{"compound": "Ru-for-W substitution at the CSL interface of tetragonal WSi2(110) and TiN(111) (Ti-terminated)", "system": "area per solute 0.71 nm², supercell with 4:9 surface cells, rotation angle 0.2°, in-plane strains in TiN of 1.2% and 0.4%", "method": "PBEsol", "remark": "the same calculation in r2SCAN missed its lab check; an idealized interface, with no sites tried inside the TiN; the conductor would break within itself first", "Rice-Wang change in the work of separation per solute atom (negative if embrittling) (solute on the WSi2 fracture surface) [eV]": -0.92}
{"compound": "amorphous In-Ga-Zn-O (In:Ga:Zn = 1:4:1)", "system": "O atom (bonded to 3 Ga; 2.92 Å from the defect) at an O vacancy holding two H (charge +2; as one H on metal and a hydroxyl; the missing O was bonded to 1 In, 1 Ga and 1 Zn; nearest metals Ga at 2.1 Å, Zn at 2.2 Å, In at 2.7 Å, Ga at 2.8 Å and Zn at 3.1 Å)", "method": "HSE06 on r2SCAN geometries", "remark": "such values missed their lab check; a learned potential made the glass; the sign means little, as η is near 1", "quadrupole coupling C_Q of ¹⁷O [MHz]": 3.93}
{"compound": "gaseous ScCl3(NHMe2)", "system": "name: trichloro(dimethylamine)scandium", "method": "CCSD(T)//ωB97X-D3(BJ)", "remark": "not checked against measurements", "vertical ionization energy [eV]": 10.99, "adiabatic ionization energy (the cation is in loosely held pieces) [eV]": 9.75, "adiabatic electron affinity [eV]": 0.37, "anion vertical detachment energy [eV]": 1.22}
{"compound": "TiF4(ads) → TiF3(ads) + F(ads) on Al-terminated Al3Ti(110), C2H5-precovered at 5.7 nm⁻²", "system": "lateral cell area: 1.4 nm²", "method": "harmonic transition-state theory on rev-vdW-DF2", "remark": "this method missed its lab check on clean surfaces' barriers; the barrier may be too high, as the path starts above the reactants' lowest state; the saddle has no imaginary mode on a rigid slab; the layer rearranges into a higher form than its reference, and a lower one may exist; any barrier to entering the layer is left out; may be too fast, as any rise to the separated fragments isn't counted", "log10 of the reaction probability per collision from the gas (300 °C, if the layer doesn't block it)": -6.4}
{"compound": "reaction HF* + O* → OH* + F* on Al/Cu-terminated θ-CuAl2(101)", "method": "RPBE//rev-vdW-DF2", "remark": "not checked against measurements", "reaction energy (each species adsorbed separately) [eV]": -1.11}
{"compound": "a-InZnO (In:Zn = 2:1)", "system": "O atom (bonded to 2 In and 2 Zn; 3.56 Å from the defect) at interstitial H (charge -1; as H on metal; nearest metals In at 1.8 Å, In at 2.1 Å, In at 2.4 Å, Zn at 3.0 Å and Zn at 3.1 Å)", "method": "r2SCAN", "remark": "such values missed their lab check; a learned potential made the glass; usually not the lowest form at this charge", "quadrupole coupling C_Q of ¹⁷O [MHz]": -2.31, "field-gradient asymmetry η": 0.86}
{"compound": "AlN(0001) carrying 0.75 F per outermost Al atom, with 4.0 N/nm² each replaced by 3 F", "system": "reaction N(surface) + 3/2 F2(g) → 3 F(surface) + 1/2 N2(g), A = 1.00 nm² per surface cell", "method": "rev-vdW-DF2//r2SCAN+rVV10", "remark": "not checked against measurements; a rebuilt layer, which a real surface needn't reach; the polar slab has an unscreened field", "mean reaction energy (from zero up to this coverage) [eV]": -11.36}
{"compound": "3C-silicon carbide", "system": "Au at the Si position (Au_Si), 3C polytype, charge +2, spin 1/2, about C3v symmetry, nucleus: Si with 4 C at 1.88 to 1.89 Å, 3.43 Å from the atom with the most spin, mean of 3 alike", "method": "DD-PBE0 on HSE06 geometries", "remark": "the isotropic part lacks core polarization", "isotropic ²⁹Si hyperfine coupling a [MHz]": 2.44, "axial ²⁹Si hyperfine coupling b (A∥ = a + 2b) [MHz]": -0.22}
{"compound": "dissociation of adsorbed SiH2I2 into adsorbed SiHI2 and adsorbed H on the Si-terminated (011) surface of PtSi (b < a < c setting) precovered with 10.1 F per nm²", "system": "lateral cell area: 1.58 nm²", "method": "optB88-vdW//rev-vdW-DF2", "remark": "the same calculation in rev-vdW-DF2 missed its lab check on clean surfaces' barriers; the surface itself rearranges; the layer rearranges into a lower form than its reference; an adsorbed state may be short-lived; it may split as it lands; the layer has a lower arrangement that the search missed; counts from the reactant's rearranged layer; the top may be too high, as its layer is in a higher form than the reactant's; may include a further rebuilding of the surface", "activation barrier from the adsorbed reactant [eV]": 0.33}
{"compound": "the first intermediate in the aqueous cleavage of the Si-Sb bond of SiH2(OH)-SbH2 (a cluster model of antimony-doped silicon) by water (helped by NH3)", "system": "3 further explicit waters, etchant at 1 mol/L, associative path; at this point: adduct", "method": "B3LYP-D4/C-PCM", "Si-Sb distance (bond to the leaving group) [Å]": 2.638}
{"compound": "a-InGaO (In:Ga = 1:5)", "system": "O atom (bonded to 1 In and 2 Ga; 1.79 Å from the defect) at interstitial H (charge -1; as a hydroxyl; nearest metals Ga at 2.4 Å, In at 2.6 Å, Ga at 2.7 Å, Ga at 2.9 Å and Ga at 2.9 Å)", "method": "LAK on r2SCAN geometries", "remark": "such values missed their lab check; a learned potential made the glass; metals trap two of the electrons, and in HSE06 such forms are almost never as stable as charge +1", "quadrupole coupling C_Q of ¹⁷O [MHz]": -3.47}
{"compound": "Ru at the Σ5 (310)[001] symmetric tilt grain boundary in bcc W", "system": "substituting for W, 6.3 solute atoms per nm²", "method": "r2SCAN + Landauer transport", "remark": "this method missed its lab check on pure metals' clean boundaries; the solute changed the boundary's structure; the functionals differ widely on the added resistance; may not be converged", "specific resistance added to the clean boundary's [fΩ m²]": 0.070, "specific resistance [fΩ m²]": 1.21, "mean electron reflection probability [%]": 51.2, "Landauer conductance per area [×10¹⁵ S/m²]": 0.4246}
{"compound": "2H-MoSe2", "space_group": "P63/mmc", "system": "interstitial Co", "method": "DD-RSH-CAM", "remark": "a lower state may be missing; less sure for a partly filled d or f shell; this method missed its lab check", "transition level above valence band (+2/+1) [eV]": 0.65, "transition level below conduction band (+2/+1) [eV]": 0.73}
{"compound": "the gas-phase abstraction Rh(MeCp)(chd) + NH2 → Rh(cyclo[C(CH2)CHCHCHCH])(chd) + NH3", "system": "chd: 1,3-cyclohexadiene", "method": "ωB97X-D3(BJ)", "C-H distance (reacting bond in the first reactant) [Å]": 1.10, "C-H Mayer bond order (reacting bond in the first reactant)": 0.96, "Hirshfeld charge on the Rh in the first reactant [e]": 0.33, "Hirshfeld charge on the C at the reaction site in the first reactant [e]": -0.11}
{"compound": "transition state for H penetration into the Ru(10-11) surface", "system": "Γ_H = 15.1 nm⁻² (10 atoms per cell), only the most weakly bound adatom displaced, between the most stable site 0–2.15 Å deep and the most stable site 2.15–4.3 Å deep", "method": "rev-vdW-DF2", "height of H above the clean surface's top atoms [Å]": -1.36, "distance from H to the nearest Ru [Å]": 1.65, "distance from H to the nearest other H of the layer [Å]": 2.90, "Bader charge of H [e]": -0.19}
{"compound": "atomic Al adsorbed on Al/Sc-terminated Al3Sc(111) precovered with 15.3 Al per nm²", "system": "2.03 nm² cell", "method": "rev-vdW-DF2", "remark": "this method missed its lab check on clean surfaces; an adsorbed state may be short-lived; the clean surface's cell may differ in width", "change in adsorption energy from the clean surface (positive if weaker) [eV]": 0.34}
{"compound": "hexagonal La2O3(0001) surface, bare", "system": "etch step *OH + *OH → *O + H2O(g) (H2O forming from OH and a neighbouring OH; once the site has reacted with 2 HF), 1.20 nm² slab model", "method": "rev-vdW-DF2//r2SCAN+rVV10", "remark": "not checked against measurements; other bonds change too", "desorption energy of the gaseous product [eV]": 0.72}
{"compound": "OH-covered bixbyite In2O3(111), bridging OH site density 3.4 per nm²", "system": "reaction O-InCl2* + H2O → O-InCl(OH)* + HCl (co-reactant's ligand exchange; following O-H* + InCl3 → O-InCl2* + HCl; the grafted In is bonded to one O and one OH of the surface), lateral cell area of 1.78 nm²", "method": "r2SCAN+rVV10", "remark": "this method missed its lab check on barriers; a higher saddle may lie on the way; the saddle may be that of another motion", "activation barrier (from the adsorbed state) [eV]": 1.75, "transition-state energy (relative to the separated reactants) [eV]": 0.58, "reverse barrier (from an intermediate) [eV]": 0.15, "overall barrier (largest rise from any state to a later one, desorption included) [eV]": 2.05}
{"compound": "reaction Co(CH2CHCH2)(CO)3* → Co(CH2CHCH2)(CO)2* + CO* on Co/Si-terminated CoSi(100) precovered with 6.4 Cl per nm²", "system": "lateral cell area: 1.56 nm²", "method": "r2SCAN+rVV10//rev-vdW-DF2", "remark": "the same calculation in rev-vdW-DF2 missed its lab check on clean surfaces' barriers; the surface itself rearranges; the energy of spin polarization is rev-vdW-DF2's; the layer rearranges into a higher form than its reference, and a lower one may exist; the barrier may be too high, as the path starts above the reactants' lowest state; the saddle has no imaginary mode on a rigid slab; the slab's lower magnetic state isn't used", "activation barrier from the adsorbed reactant [eV]": 1.10}
{"compound": "Lu-substituted polar orthorhombic ZrO2 with Lu on 6.25% of cation sites and 1.56% of the O sites vacant to compensate it", "system": "(111)-oriented film at +2% biaxial strain, single Zr30Lu2O63 special quasirandom structure, lowest unconstrained polarization-switching path found for 32 formula units", "method": "r2SCAN", "remark": "not checked against measurements", "switching barrier [meV per formula unit]": 11.0}
{"compound": "orthorhombic hafnium oxide (HfO2)", "space_group": "Pca2_1, No. 29", "system": "complex formed by Ti at the Hf position and an interstitial H atom (Ti_Hf–H_i), charge -2, spin 1/2, about C1 symmetry, nucleus: Hf with 7 O at 2.05 to 2.22 Å, 3.4 Å from the atom with the most spin", "method": "r2SCAN on HSE06 geometries", "remark": "the electron may be partly the host's own", "net spin on the atom (in its Voronoi cell) [electrons]": 0.002}
{"compound": "H-passivated Si(111) (one H per top-layer Si) after substitution of I for H at 0.9 nm⁻²", "system": "recoil ejection of SiI from the surface, COM kick to SiI along the outward normal, 3 Si-Si bonds to slab, group's Si at depth 2.49 Å from topmost atom, A_cell = 1.15 nm², T = 0 K", "method": "r2SCAN", "mean length of its Si-Si bonds to the surface (before the kick) [Å]": 2.34, "Si-I bond length within the group (before the kick) [Å]": 2.49, "total Bader charge of the group (before the kick) [e]": -0.31}
{"compound": "aqueous Hf(OH)F2-OHf(OH)3 + H3PO4 reaction (Hf–O cleavage, HfO2 cluster model)", "system": "3 added explicit waters, c(etchant) = 1 mol/L, via initial addition of the new group to the metal", "method": "PBE0-D3(BJ)/SMD//B3LYP-D4", "remark": "this method missed its lab check; in ωB97M-V/SMD it lies below a neighboring minimum, so is no barrier from that side; includes the metal's uptake of water; the metal may hold too few waters; forms with a further bridge, which can be much lower, were left out", "Gibbs energy of the second transition state relative to the separated reactants (H transfer, 25 °C) [kJ/mol]": -112.2}
{"compound": "a-InGaO (In:Ga = 1:1)", "system": "Ga atom (bonded to 5 O; 3.02 Å from the defect) at an O vacancy (charge +2; the missing O was bonded to 2 In and 1 Ga; nearest metals In at 2.1 Å, In at 2.7 Å, Ga at 3.0 Å, Ga at 3.0 Å and Ga at 3.2 Å)", "method": "HSE06 on r2SCAN geometries", "remark": "such values missed their lab check; a learned potential made the glass; includes a lasting rearrangement of the glass", "quadrupole coupling C_Q of ⁷¹Ga [MHz]": 17.5}
{"compound": "decomposition of surface-bound CH2CH(CH2)O to surface-bound CH2CHCH2 and oxygen adatom on Ir(100)", "method": "RPBE//rev-vdW-DF2", "activation barrier from the adsorbed reactant [eV]": 0.59}
{"compound": "amorphous In-Ga-Zn-O (In:Ga:Zn = 1:1:2)", "system": "O atom (bonded to 2 In and 2 Zn; 3.06 Å from the defect) at interstitial H (charge -1; as H on metal; nearest metals Zn at 1.7 Å, Zn at 1.8 Å, Zn at 2.8 Å, Zn at 3.0 Å and In at 3.0 Å)", "method": "LAK on r2SCAN geometries", "remark": "such values missed their lab check; a learned potential made the glass; usually not the lowest form at this charge", "quadrupole coupling C_Q of ¹⁷O [MHz]": -2.07}
{"compound": "PbF2 in its bulk form", "space_group": "Fm-3m", "system": "etch reaction PbF2(s) + 2 pyridine(g) → PbF2(py)2(g) (py = pyridine)", "method": "HSE06-D3(BJ)//r2SCAN+rVV10", "remark": "only r2SCAN+rVV10 has a lab check's verdict", "overall reaction energy per atom removed [eV]": 0.98}
{"compound": "CH3CH2I(a) → CH2CH2I(a) + H(a) on the Mo(110) surface with a preadsorbed chlorine density of 8.9 atoms/nm²", "system": "lateral cell area: 1.12 nm²", "method": "harmonic transition-state theory on optB88-vdW//rev-vdW-DF2", "remark": "the same calculation in rev-vdW-DF2 missed its lab check on clean surfaces' barriers; the layer rearranges into a higher form than its reference, and a lower one may exist; the barrier may be too high, as the path starts above the reactants' lowest state", "log10 of the backward rate constant in s⁻¹ (300 °C, per site at unit coverages)": 9.5}
{"compound": "a single W adatom on Ti(0001)", "method": "r2SCAN+rVV10", "remark": "this method missed its lab check on metal adatoms; functionals disagree on its spin", "adsorption energy from the free atom (negative if bound) [eV]": -5.482}
{"compound": "In2O3 (Ia-3) with S on 1.04% of the O sites (4.8×10²⁰ cm⁻³)", "system": "periodic array of neutral dopants, at the undoped r2SCAN lattice, no spin-orbit coupling", "method": "r2SCAN", "remark": "not checked against measurements", "dopant scattering potential for electrons (rms matrix element times cell volume, between states 0.54 Å⁻¹ apart and 0.99 eV from the band edge) [eV Å³]": 19}
{"compound": "hexagonal cobalt (Co)", "space_group": "P6_3/mmc, No. 194", "system": "constant hydrostatic P = −2 GPa, tension ∥ [0001], other σ_ij relaxed, σ and ε referenced to the state under P alone", "method": "PBEsol", "remark": "past the first instability in PBEsol", "magnetic moment (per 2-atom cell, at 12.5% tensile strain) [μB]": 3.35, "magnetic moment (per 2-atom cell, at 15% tensile strain) [μB]": 3.39, "magnetic moment (per 2-atom cell, at 17.5% tensile strain) [μB]": 3.42, "magnetic moment (per 2-atom cell, at 20% tensile strain) [μB]": 3.45, "magnetic moment (per 2-atom cell, at 22.5% tensile strain) [μB]": 3.47, "magnetic moment (per 2-atom cell, at 25% tensile strain) [μB]": 3.49}
{"compound": "rupture of the silicon–carbon bond of the low-k organosilicate model compound Si(OSiH3)(OH)2-CH3 by the NH2O⁻ anion in an aqueous medium", "system": "with 3 extra explicit water molecules and 1 M etchant, via an associative route", "method": "ωB97M-V/C-PCM//B3LYP-D4", "remark": "this method missed its lab check", "Gibbs energy of the reactant complex relative to the separated reactants (25 °C) [kJ/mol]": -30.1, "Gibbs energy of the first transition state relative to the separated reactants (Si-O forms, 25 °C) [kJ/mol]": 21.8, "Gibbs energy of the intermediate relative to the separated reactants (adduct, 25 °C) [kJ/mol]": 4.4, "Gibbs energy of the second transition state relative to the separated reactants (Si-C breaks and H transfer, 25 °C) [kJ/mol]": 118.5, "Gibbs energy of the product complex relative to the separated reactants (25 °C) [kJ/mol]": -99.7}